First-principles data

Q: What does DFT-PBEsol give for B5N4As (space group I-4)?
A: The lowest optical phonon at the zone centre (negative if imaginary) is 374.3 cm⁻¹, the mean electronic relative permittivity is 6.080, the mean lattice thermal conductivity at 300 K is 102.9 W/(m K), the lattice thermal conductivity across the c axis at 300 K is 101.6 W/(m K), the lattice thermal conductivity along the c axis at 300 K is 105.5 W/(m K) and the mean lattice thermal conductivity at 300 K with a single isotope of each element is 111.4 W/(m K).

Task: estimate the PET-MAD-S 1.6 (machine-learned potential) result for ordered W0.5Mo0.5Ge0.5Si1.5 (space group Amm2).
Answer: lowest optical phonon at the zone centre (negative if imaginary) 164.9 cm⁻¹

Q: What does DFT-HSE06 give for CdPb4Se2Te3 (space group R3m)?
A: The lowest optical phonon at the zone centre (negative if imaginary) is 26.05 cm⁻¹.

Q: What does DFT-HSE06 give for InYAgNaI6 (space group R3) (+2% biaxial strain in the (0001) plane, other dimensions held)?
A: The lowest optical phonon at the zone centre (negative if imaginary) is 16.45 cm⁻¹.